{"compound": "In2GaSb3S9", "system": "sheet", "method": "LDA", "me* [m_0]": 0.18}
{"compound": "ordered Mg0.75Zn0.25O", "space_group": "Pmmm, #47", "method": "PBE+D3(BJ)", "me* [m_0]": 0.29}
{"compound": "InGaSSe", "system": "sheet", "method": "PBEsol", "me* [m_0]": 0.21}
{"compound": "HfTiO4", "space_group": "P-4m2", "system": "at 3 GPa", "method": "PBE", "remark": "doubtful", "me* [m_0]": 1.10}
{"compound": "GeZr2TiO8", "space_group": "Pmm2", "system": "on the lattice of HfZr2TiO8", "method": "PBE", "me* [m_0]": 0.53}
{"compound": "In3GaSe3S", "system": "sheet, in-plane strain: -0.75%, biaxial", "method": "LDA", "me* [m_0]": 0.18}
{"compound": "ordered Mg0.5Zn0.5O", "space_group": "R-3m, #166", "system": "under +2.4% shear between [11-20] and [1-100]", "method": "PBE", "me* [m_0]": 0.27}
{"compound": "cadmium sulfide (CdS)", "space_group": "P6_3mc, #186", "method": "PBE", "me* [m_0]": 0.13, "experiment": "CdS (wurtzite, P63mc): electron mass = 0.205 m_e (single crystal, exciton magneto-absorption)"}